{"compound": "Si7Ge9", "space_group": "P3m1, no. 156", "system": "+0.8% uniaxial strain parallel to [0001]", "method": "DFT-r2SCAN", "strain energy per atom [meV/atom]": 0.826, "uniaxial normal stress (compression negative) [GPa]": 1.532}
{"compound": "SrCaSi4", "space_group": "P-3m1, no. 164", "method": "DFT-r2SCAN", "lattice parameter along the a axis [Å]": 3.928, "c-axis lattice parameter [Å]": 10.08, "density ρ [g/cc]": 2.959, "⟨d_NN⟩ [Å]": 2.640}
{"compound": "Zr2NbIr2", "space_group": "Immm, no. 71", "method": "DFT-HSE06", "heat of formation [eV atom⁻¹]": -0.72}
{"compound": "LiVCoAl", "space_group": "F-43m, no. 216", "system": "+2.4% (001) biaxial strain, out-of-plane dimension fixed", "method": "DFT-HSE06", "calculated direct gap E_g,dir [eV]": 1.233, "strain energy per atom [meV/atom]": 14.62, "average in-plane stress (tensile positive) [GPa]": 8.037}
{"compound": "27R-silicon carbide", "system": "+2% strain along the [0001] axis, no transverse cell relaxation", "method": "DFT (LDA)", "calculated E_gap [eV]": 1.89, "lab value": "unstrained SiC (6H, P63mc): band gap 3.0 eV (298 K)"}
{"compound": "AlBP2", "space_group": "P-4m2, no. 115", "method": "r2SCAN0", "calculated direct gap E_g,dir [eV]": 2.360}
{"compound": "Rb2MgCl4", "space_group": "I4/mmm, no. 139", "method": "vdW-DF-cx", "heat of formation [eV atom⁻¹]": -2.39}
{"compound": "Mg3ZrTi2N6", "space_group": "C2/m, no. 12", "method": "BLYP", "cell volume per atom [Å³/atom]": 10.8}
{"compound": "W3Ta2Mo7", "space_group": "Immm, no. 71", "method": "DFT-PBEsol", "polycrystalline longitudinal sound velocity [km s⁻¹]": 5.729, "aggregate shear-wave velocity V_S [km s⁻¹]": 3.083, "Debye temperature Θ_D from the average sound velocity [K]": 409.0}
{"compound": "Zn2Ge", "space_group": "Fm-3m", "method": "HISS", "density of states N(E) averaged over approximately E_F ± 0.2 eV [states/eV per atom]": 0.140, "Hill shear modulus [GPa]": 31.97, "E_Hill [GPa]": 83.79, "elastic stiffness constant C11 [GPa]": 103.3, "elastic stiffness constant C12 [GPa]": 58.87, "elastic stiffness constant C44 [GPa]": 40.82}
{"compound": "MgZn4SeTe4", "space_group": "R3m, no. 160", "system": "pressure: 2 GPa", "method": "DFT-r2SCAN", "lowest q = 0 optical phonon frequency ν_opt (minus sign if imaginary) [cm⁻¹]": 26.43, "average electronic part of the relative permittivity": 6.976, "orientationally averaged refractive index in the long-wavelength limit": 2.641}
{"compound": "VW", "space_group": "Fd-3m", "system": "+0.75% biaxial strain in the (111) plane", "method": "DFT-PBEsol", "cell volume per atom [Å³/atom]": 14.4}